Computed values

compound; space group; system; method; remark; result
palladium indium arsenide Pd₃InAs; P1; substitutional germanium on the indium site (site 1 of 2), 1 in 6; SOGGA; -; density of electronic states g(E) within roughly 0.4 eV on either side of the Fermi level 0.389 states/eV per atom
Rh-Pt-In-Sn compound Rh₂Pt₄In₃Sn₅; Pm; -; GGA-PBEsol; -; mean atomic volume 20.4 Å³/atom
niobium vanadium tungsten carbide Nb₂VWC₃; R3m; (11-20) surface, 6.1 Å film; HSE; -; calculated Eg 0.00 eV
ordered In₀.₂₅Al₀.₃₇₅Ga₀.₃₇₅P₀.₇₅Sb₀.₂₅; Cm; -; r²SCAN; -; mean atomic volume 23.8 Å³/atom
MgV2O5; Cmcm; -; r²SCAN; -; maximum site-projected spin moment 0.778 Bohr magnetons
VOCl; Pmmn; two-dimensional crystal, 2 layers; r2SCAN+D3(BJ); -; electron affinity 5.54 eV
copper bismuth oxide CuBiO₂; C2/m; -; MACE-MPA-0 (machine-learned potential); -; bulk modulus 50 GPa
Pd-Au-In compound PdAu₄In; C2/m; (100) surface, 17.4 Å film; r2SCAN+SOC; -; density of electronic states g(E) within roughly 0.2 eV on either side of the Fermi level 0.337 states/eV per atom
sodium barium ruthenium oxide NaBa₃RuO₆; R-3c; substitutional iron on the ruthenium site, 1 in 4; r²SCAN; "not the ground state; doubtful: two programs disagree under PBEsol"; ΔE_sub 0.12 eV
Au-Ag-Cu-In compound Au₃Ag₂CuIn₂; Cm; (010) surface, 4.5 Å film; HSE; doubtful: it includes the strain energy of another functional's geometry; E_surf 0.72 J m⁻²
Mn2AlB2 MAB phase; Cmmm; Mg substituting for Al, 1 in 5; r²SCAN; -; ΔE_sub 0.98 eV
MnHfAs₂O₈; I-4m2; neutral manganese on the arsenic site (site 2 of 2), 36-atom cell; r2SCAN+rVV10; not the ground state; "calculated width of the largest electronic gap close to EF 0.827 eV; calculated occupied-unoccupied gap 0.067 eV"
Mn-Fe-Al compound Mn₂FeAl₃; P4/mmm; (101) surface, 5.4 Å film; r²SCAN; -; "density of electronic states g(E) within roughly 0.2 eV on either side of the Fermi level 0.647 states/eV per atom; DOS spin polarization near EF -27.79 %; maximum site-projected spin moment 3.827 Bohr magnetons"
NbAgGa2; P4/mmm; Al substituting for Ga, 1 in 16; GGA-PBEsol; -; ΔE_sub -0.09 eV
Zr-Cu-Al compound ZrCuAl₂; P4/mmm; substitutional zinc on the aluminum site, 1 in 16; GGA-PBEsol; -; ΔE_sub 0.52 eV
cesium potassium nickel fluoride Cs₂KNiF₆; Fm-3m; (110) surface, 12.5 Å film; GGA-PBEsol; -; maximum site-projected spin moment 0.893 Bohr magnetons